DFT results

Calculations on RuNiPt2 (Fm-3m) with LDA yield a magnetic moment per atom of 0.4 μB per atom. Calculations on Fe$_2$CoNi$_3$ (P2/m, monoclinic) with HSE06 (remark: doubtful: the cell isn't fully relaxed) yield a magnetic moment per atom of 1.8 μB per atom. With HISS, we obtain for ScCo (Pm-3m) a magnetic moment per atom of 0.2 μB per atom. Calculations on MnTe2 (P-3m1) (on the lattice of VTe2) with BEEF-vdW (remark: doubtful: it relaxed to a cell whose proportions differ from the given one's by over 8%) yield a magnetic moment per atom of 1.0 μB per atom. With PBEsol, we obtain for Mn2FeZn (P4/mmm) a magnetic moment per atom of 1.5 μB per atom. Calculations on ilmenite-type MnNiO$_3$ (-1% biaxial strain in the (0001) plane) with MGGAC yield a magnetic moment per atom of 0.2 μB per atom. Experiment gives unstrained MnNiO3 (R-3) a saturation moment per atom of 0.152 μB (0 K). Calculations on Ta$_2$AlCo$_5$ (C222, orthorhombic) with LDA yield a magnetic moment per atom of 0.2 μB per atom. Calculations on Co2NiAl (P4/mmm) with HSE03 yield a magnetic moment per atom of 0.9 μB per atom.